First-principles data

ωB97X-D3(BJ) run on exchange reaction Co(CH₂CHCH₂)(CO)₃(g) + SiH₂I₂(g) → CoI(CO)₃(g) + SiH₂ICH₂CHCH₂(g) finished: distance between the newly bonded Co and I atoms in the first product = 2.45 angstrom, Mayer bond order of the first product's new cobalt–iodine bond = 1.01, Hirshfeld charge q(Co) in the first product = 0.02 e, new Si–C bond length in the second product = 1.87 angstrom, Mayer bond order between the newly bonded Si and C atoms in the second product = 1.06, net charge on Si in the second product from Hirshfeld population analysis = 0.29 e